When NpPd5Al2 [I4/mmm] is calculated with DFT (r2SCAN), the largest atom-resolved magnetic moment is 3.63 Bohr magnetons, the spontaneous magnetization is 0.00 T, the abs((N_↑ − N_↓)/(N_↑ + N_↓)) at E_F is 0.00 % and the min(E_non-FM) − E_FM is -120 meV per magnetic atom.

When a S_i center in TaTe4 [P4/ncc] is calculated with r2SCAN+rVV10, the binding energy (BE) of one additional S atom is -1.08 eV, the partial atomic volume of a single added S atom is 20.9 Å^3 and the S-induced change in net cell magnetic moment (one atom added) is 0.00 Bohr magnetons.

We ran hybrid DFT (HSE06) on Pb3P4O13 [P-1] and found that its ΔE_f is -2.06 eV/atom.

When the (001) surface of CaRhO3 [Cmcm] is calculated with DFT (r2SCAN), the r²SCAN adsorption energy of H is -1.57 eV, the CH3 adsorption energy (r2SCAN) is -0.46 eV and the r2SCAN adsorption energy of H relative to that of CH3 is -1.11 eV.

We ran r2SCAN+U on NiGeTeO6 [P-31c] and found that its shear modulus is 82 GPa and its Young's modulus E is 211 GPa.

When Cu3SiSe4 [I-42m] is calculated with DFT (r2SCAN), the shear modulus is 26 GPa and the Young's modulus E is 71 GPa.

When a H_i center in Ge13Sb13Te32 [P1] is calculated with r2SCAN+rVV10, the binding energy (BE) of one additional H atom is -0.40 eV, the partial atomic volume of a single added H atom is 5.9 Å^3 and the H-induced change in net cell magnetic moment (one atom added) is 0.00 Bohr magnetons.

When Al5C3N [P6_3/mmc] is calculated with r2SCAN, of the electrons alone, at long wavelengths, the refractive index n is 2.553 and the n_max − n_min is 0.136.